rev-vdW-DF2 on r2SCAN+rVV10 geometries run on non-crystalline Si2N2O, reaction Si-N + NH3 → Si-NH2 + H-N of one molecule with one Si-N bond, a single 1.69 Å bond taken as typical, Si under attack has 1 Si–O and 3 Si–N bonds, leaving N bridges 3 Si with angles of 90° and 156° to the attacked bond (remark: the same calculation in r2SCAN+rVV10 missed its lab check on reaction energies; a learned potential made the glass; other bonds change too; the attacked bond doesn't fully break) finished: energy change on reaction, starting from the free gas and the gas-free glass (negative when favoured) = 1.44 eV
HSE06-D3(BJ)//r2SCAN+rVV10 run on amorphous Si3N4 with 4.3×10¹⁴ cm⁻² NH2 and 4.3×10¹⁴ cm⁻² NH, reaction [C2H3O2]* + Hf(MeCp)2Me(OMe) → Me* + [C2H3O2]Hf(MeCp)2(OMe) (Hf(MeCp)2Me(OMe) = methoxo(methyl)bis(methylcyclopentadienyl)hafnium) at a full inhibitor layer of acetic acid (bound by AcOH + NH2* → C2H3O2* + NH3; 4.3 per nm²), slab cell with a surface area of 1.16 nm² (remark: not checked against measurements; its edge-sharing tetrahedra may be unusually reactive; one patch of a glass that a learned potential made; the slab has a lower form) finished: ΔE, separated reactants → adsorbed products = -0.48 eV
RPBE//rev-vdW-DF2 run on elementary step Al(CH3)2* + RuCl4* → Al(CH3)2Cl* + RuCl3* on Al-terminated RuAl(100) (remark: this method puts whole depositions too far uphill; a bond is so stretched that an adsorbate may be little more than its pieces) finished: energy change of the surface reaction, each species adsorbed on its own = -0.85 eV
r2SCAN+rVV10//rev-vdW-DF2 run on the reaction SiH2I2* → SiHI2* + H* on Si-terminated tetragonal MoSi2(112) precovered with 16.9 Si per nm², 1.24 nm² cell (remark: not checked against measurements; the surface itself rearranges; the layer rearranges into a lower form than its reference; the layer has a lower arrangement that the search missed) finished: energy change of the surface reaction, each species adsorbed on its own = -1.61 eV
r2SCAN+rVV10//rev-vdW-DF2 run on the reaction MoOF4* → MoF4* + O* on Mo(110) (remark: this method puts whole depositions too far uphill) finished: energy change of the surface reaction, each species adsorbed on its own = -0.98 eV
optB88-vdW//r2SCAN+rVV10 run on clean (110) surface of tungsten, reaction Mo(CO)6 → Mo(CO)5* + CO* at a full inhibitor layer of hexanethiol (bound by HexSH → C6H13S* + ½ H2; 6.1 per nm²), less one molecule per cell,, slab cell with a surface area of 1.48 nm² (remark: not checked against measurements; the reference layer relaxed to a lower form) finished: ΔE, separated reactants → adsorbed products = -0.51 eV
RPBE//rev-vdW-DF2 run on the reaction RhF6* → RhF5* + F* on Si-terminated MnP-type RhSi(011) (axes b < a < c) (remark: this method puts whole depositions too far uphill) finished: energy change of the surface reaction, each species adsorbed on its own = -2.40 eV
rev-vdW-DF2//r2SCAN+rVV10 run on amorphous SiO2 with 4.1 OH per nm², reaction O-H* + O-MoOCl3* → (O)2MoOCl2* + HCl (later ligand exchange; following O-H* + MoOCl4 → O-MoOCl3* + HCl; the grafted Mo is bonded to one O and one OH of the surface), 1.45 nm² cell (remark: not checked against measurements; one patch of a glass that a learned potential made) finished: E_rxn to fully separated products = 0.58 eV, reaction energy to the adsorbed products, before desorption = 0.34 eV, desorption energy of the volatile product = 0.25 eV
optB88-vdW//rev-vdW-DF2 run on the reaction SiHF3* → SiF3* + H* on Si/Ti-terminated C54-TiSi2(131) (axes a < b < c) (remark: not checked against measurements) finished: energy change of the surface reaction, each species adsorbed on its own = -0.10 eV
rev-vdW-DF2 run on AlH3Cl* + RuCl3* → RuHCl3* + AlH2Cl* on Ru(0001) (remark: this method puts whole depositions too far uphill) finished: energy change of the surface reaction, each species adsorbed on its own = -0.19 eV
r2SCAN+rVV10 run on bare TiN(100) surface, reaction Ru(dmbd)(CO)3 → Ru(dmbd)(CO)2* + CO* (Ru(dmbd)(CO)3 = tricarbonyl(2,3-dimethylbutadiene)ruthenium) at a full inhibitor layer of butanal (bound by butanal → C4H7O* + ½ H2; 5.6 per nm²), slab cell with a surface area of 1.78 nm² (remark: not checked against measurements; the inhibitors move aside, over an unknown barrier) finished: ΔE, separated reactants → adsorbed products = 1.89 eV
optB88-vdW//rev-vdW-DF2 run on the reaction MoCl4* + H* → MoCl3* + HCl* on Si-terminated Mo3Si(110) (remark: this method puts whole depositions too far uphill) finished: energy change of the surface reaction, each species adsorbed on its own = 0.43 eV